Computed values

NiFe3 [#123] | PBEsol+DMFT | highest long-lived on-site d-electron moment in the paramagnetic (PM) phase: 2.217 μ_B | instantaneous d-shell moment (maximum over sites): 2.571 μ_B
AuCuBr6 [R-3], -1% biaxial strain in the (0001) plane | PBEsol+DMFT | highest long-lived on-site d-electron moment in the paramagnetic (PM) phase: 0.000 μ_B | instantaneous d-shell moment (maximum over sites): 0.238 μ_B
NiPtBa2S6 [#225], 2 GPa | PBEsol+DMFT | highest long-lived on-site d-electron moment in the paramagnetic (PM) phase: 0.107 μ_B | instantaneous d-shell moment (maximum over sites): 1.054 μ_B | quasi-particle mass in units of the bare band mass: 1.039
MnBAsO [#26] | PBEsol+DMFT | highest long-lived on-site d-electron moment in the paramagnetic (PM) phase: 4.453 μ_B | instantaneous d-shell moment (maximum over sites): 4.518 μ_B
SnCo4Fe [#12] | PBEsol+DMFT | highest long-lived on-site d-electron moment in the paramagnetic (PM) phase: 1.745 μ_B | instantaneous d-shell moment (maximum over sites): 2.315 μ_B | quasi-particle mass in units of the bare band mass: 2.613
Pt5Pd [#12], 5 GPa | PBEsol+DMFT | highest long-lived on-site d-electron moment in the paramagnetic (PM) phase: 0.080 μ_B | instantaneous d-shell moment (maximum over sites): 0.750 μ_B | quasi-particle mass in units of the bare band mass: 1.021